RPBE//rev-vdW-DF2 run on cleavage of adsorbed SiH2Cl2 to adsorbed SiHCl2 plus adsorbed H on Ru/Si-terminated CsCl-type RuSi(110) precovered to 2.1 tmm per nm², 0.97 nm² cell, tmm: trimethylenemethane (remark: the surface itself rearranges; the layer rearranges into a higher form than its reference, and a lower one may exist; an adsorbed state may be short-lived; it may split as it lands) finished: activation energy from the adsorbed reactant = 0.22 eV
rev-vdW-DF2 run on dissociation of Mo(NH3)(PF3)* into Mo(NH3)* and PF3* on Mo/N-terminated β-Mo2N(001) (remark: this method missed its lab check; only an estimate, as no saddle converged) finished: activation energy from the adsorbed reactant = 0.00 eV